PBEsol ΔSCF on r2SCAN geometries gives Mg substituting for B complexed with a N antisite on the B site in h-BN (P63/mmc) (at the measured lattice, charge -1, atom: N with 2 B at 1.38 to 1.39 Å and 1 Mg at 1.91 Å, 1.6 Å from the defect) (remark: such values missed their lab check) a N 1s core-electron binding energy shift (ΔCEBE) relative to the pristine lattice of -3.13 eV.
HSE06 ΔSCF on r2SCAN+rVV10 geometries gives an N atom (in C12H29N3Ta; bonded to C and Ta) of the adsorbed product of the step O-H* + Ta(NtBu)(NEt2)3 → O-Ta(NtBu)(NEt2)2* + HNEt2 on non-crystalline InGaZnO4 carrying 6.9 OH per nm² of surface (coverage = 0.86/nm2) (remark: not checked against measurements; one small patch, and a learned potential made the glass; the surface is metastable, as it has a lower form; the product may have lower forms) a core-level N 1s binding-energy shift (relative to N bonded to C and Ta in gaseous Ta(NtBu)(NEt2)3) of -0.47 eV.
HSE06 ΔSCF on r2SCAN+rVV10 geometries gives an N atom (bonded to 2 C and Si) of intact adsorbed SiH(NMe2)3 on ZrO2(-111) (monoclinic, clean surface) (coverage = 0.75/nm2) (remark: not checked against measurements) a N 1s BE shift relative to N coordinated to 2 C and one Si in tris(dimethylamino)silane (TDMAS) vapor of -0.71 eV.
HSE06 ΔSCF on r2SCAN+rVV10 geometries predicts that an N atom (in a molecule with no bond to the surface; bonded to 2 C and Si; accepting an H bond from O) of intact adsorbed SiH3(NMe2) on α-cristobalite SiO2(101) surface with 4.9 single silanol groups per nm² (coverage = 0.61/nm2) (remark: not checked against measurements) has a core-level N 1s binding-energy shift (relative to N bonded to 2 C and Si in gaseous SiH3(NMe2)) of 0.45 eV.
HSE06 ΔSCF on r2SCAN+rVV10 geometries gives an N atom (in a molecule with no bond to the surface; bonded to N and C) of intact adsorbed benzotriazole on β-Si3N4(0001) termination carrying 6.0 NH2 + 6.0 NH per nm² (coverage = 0.67/nm2) (remark: not checked against measurements; less sure, as electrons probably drifted into a level that the hole pulls down) a core-level N 1s binding-energy shift (relative to N bonded to N and C in gaseous benzotriazole) of -1.68 eV.
r2SCAN ΔSCF on r2SCAN+rVV10 geometries predicts that an N atom (bonded to 3 F, and to Hf of the surface) of intact adsorbed NF3 on fluorinated monoclinic HfO2(001) surface with 7.6 bridging F atoms per nm² (coverage = 0.95/nm2) (remark: not checked against measurements; one of several forms of this termination; the surface is metastable, as it has a lower form; at best metastable, as a reacted form is lower; less sure, as electrons probably drifted into a level that the hole pulls down) has a N 1s binding energy shift relative to N bonded to 3 F in gas-phase NF3 of -0.61 eV and a core-hole screening part of the N 1s CLS relative to N coordinated to 3 F in an isolated NF3 molecule of -1.93 eV.
r2SCAN ΔSCF on HSE06 geometries predicts that an N atom (bonded to 1 H at 1.03 Å and 3 Si at 1.79 to 2.00 Å; bonded to the added H; 0.2 Å into the amorphous Si3N4 from the interface) at interstitial H (charge +1; 0.4 Å into the Si from the interface) in a stack of Si3N4 layer on the (001) surface of silicon (remark: atoms' shifts narrowly missed their lab check; one small model of the interface) has a ΔEB(N 1s) referenced to the average line position inside the a-Si3N4 layer without the defect of 1.85 eV.
HSE06 ΔSCF on r2SCAN+rVV10 geometries predicts that an N atom (bonded to H and 2 Si, and to Ga of the surface) of intact adsorbed SiMe3(NHSiMe3) on bare GaAs (110) substrate (coverage = 0.74/nm2) (remark: not checked against measurements) has a N 1s core-level shift with respect to N with H and 2 Si neighbors in free SiMe3(NHSiMe3) of 0.58 eV.